DFT (LDA) gives a neutral missing zirconium atom (v_{Zr}) in HZO (P4̄m2, tetragonal) (24 atoms per supercell) a total magnetization of the cell of 4 Bohr magnetons and a maximum spin magnetic moment on a single atom of 0.526 Bohr magnetons. DFT (PBEsol) gives the (110) surface of zinc-blende GaSb (F-43m) (4.3 Å film) a conduction band minimum below the vacuum level of 3.92 eV. Measurements on the (110) surface of GaSb (F-43m) find an electron affinity of 4.06 eV (single crystal, (110) face, photoelectric threshold minus gap). DFT (PBEsol) gives HfTi₇Si₈ (Fmmm, orthorhombic) a DOS near E_F (about ±0.4 eV) of 0.599 states/eV per atom. DFT (PBE) gives BaLu₂Zr (P6̄m2, hexagonal) a calculated VBM–CBM gap of 0.00 eV. DFT (LDA) predicts that a substitutional manganese impurity at the lithium site (Mn_{Li}) (site 1 of 2) in TiNb₃Li₄ (R3̄m, rhombohedral) (doped at 1 in 16, biaxially strained by -1% in the (111) plane) (remark: doubtful: it includes the strain energy of another functional's geometry) has an energy of substitution of -2.03 eV. DFT (PBEsol) gives Y₃GaO₆ (R3, rhombohedral) (remark: doubtful) a reciprocal of the direction-averaged inverse hole effective mass of 2.663 m_0. PBE+D3(BJ) gives a 2D sheet of ZrSn₂S₆ (C2/m, monoclinic) (2 monolayers) a conduction-band effective mass of 1.09 m_0. DFT (PBE) predicts that a (112̄0)-oriented surface of Si₂GeSn (R3m, rhombohedral) (8.3 Å slab, dangling bonds saturated with H) has an ionization potential (IP) of 4.61 eV. DFT (PBEsol) gives a (112̄0)-oriented surface of NaInSe₂ (R3̄m, rhombohedral) (6.0 Å thick) an ionization potential (IP) of 4.70 eV. DFT (PBEsol) gives a substitutional bismuth impurity at the germanium site (Bi_{Ge}) (site 3 of 9) in SiGe₃ (P3m1, trigonal) (1 in every 36 substituted) a unit-cell parameter a of 3.980 Å, a c-axis lattice parameter of 19.59 Å, a mean dopant–neighbour distance over the 4 closest atoms of 2.688 Å and a lattice volume change on a per-atom basis of 1.853 %. PET-MAD-S 1.6 (machine-learned potential) gives InGaS₃ (R32, rhombohedral) an incompressibility of 88 GPa. HSE06@PBE predicts that the (001) surface of Ge (P43212) (7.0 Å film, hydrogen-capped) has a calculated VBM–CBM gap of 2.15 eV. DFT (PBE) predicts that Y₂ScGaAlN₅ (Cm, monoclinic) (remark: doubtful: it includes the strain energy of another functional's geometry) has an enthalpy of formation of -1.17 eV per atom. DFT (PBEsol) predicts that In₃P₂As (I4̄m2, tetragonal) has a unit-cell parameter a of 4.210 Å and a c-axis lattice parameter of 17.81 Å. DFT (PBEsol) gives a (1 0 0)-oriented surface of TiW (Cmmm, orthorhombic) (11.0 Å thick) a mean nearest-neighbour (NN) spacing of 2.651 Å, a slab thickness d between the centres of the outermost atoms of 9.296 Å and a minimum nearest-neighbour distance of 2.585 Å. rev-vdW-DF2 predicts that a substitutional zinc impurity at the chromium site (Zn_{Cr}) in InCrO₂Cl₂ (Pmm2, orthorhombic) (1 in every 4 substituted) has a total magnetization of the cell of 8.002 Bohr magnetons and a maximum spin magnetic moment on a single atom of 2.627 Bohr magnetons. DFT (PBEsol) predicts that a (1 0 0)-oriented surface of Cs₄PF (Pmn2₁, orthorhombic) (11.4 Å thick) has a mean nearest-neighbour (NN) spacing of 2.933 Å, a slab thickness d between the centres of the outermost atoms of 9.099 Å and a minimum nearest-neighbour distance of 2.695 Å. PET-OMAD-S (machine-learned potential) predicts that a neutral missing lanthanum atom (v_{La}) in LaIr₃Ge₂ (P6/mmm, hexagonal) (36-atom simulation cell, with respect to the elemental phases) has an E_form of 4.35 eV. SevenNet-0 (machine-learned potential) predicts that InScAlGaO₆ (R3, rhombohedral) has an elastic stiffness coefficient c44 of 71.56 GPa, a Γ-point frequency of the computational cell's topmost phonon branch of 641.9 cm⁻¹, a ΔE_mix vs. R3 InAlGa₂O₆ and R3 InSc₂AlO₆ of -2.306 meV/atom, a Poisson's ratio (Voigt–Reuss–Hill average) of 0.323, a v_L (polycrystal) of 7.261 km s⁻¹ and a polycrystalline transverse sound velocity of 3.716 km s⁻¹. DFT (PBE) predicts that AlIn₂P₂As (Cm, monoclinic) has a reciprocal of the direction-averaged inverse hole effective mass of 0.174 m_0 and a ΔE_mix vs. Cm In₃P₂As and Cm Al₃P₂As of 15.72 meV/atom. DFT (PBEsol) predicts that the (110) surface of CaHF (F-43m) (11.5 Å film) has an ionization potential (IP) of 4.84 eV. HSE06@PBE predicts that a (1 1 0)-oriented surface of zinc-blende SiGe (9.8 Å slab, dangling bonds saturated with H) has a conduction band minimum below the vacuum level of 3.16 eV. DFT (LDA) predicts that a 2D sheet of CoCrS₂Br₂ (Pmm2, orthorhombic) (1-layer slab) (remark: doubtful) has a DOS near E_F (about ±0.2 eV) of 0.279 states/eV per atom and a near-E_F spin polarization of 19.54 %. DFT (PBE) gives a neutral missing carbon atom (v_{C}) (next to 6 Hf) in Hf₃MoC₄ (R3̄m, rhombohedral) (32-atom simulation cell, with respect to the elemental phases) (remark: doubtful: it includes the strain energy of another functional's geometry) an E_form of 1.55 eV.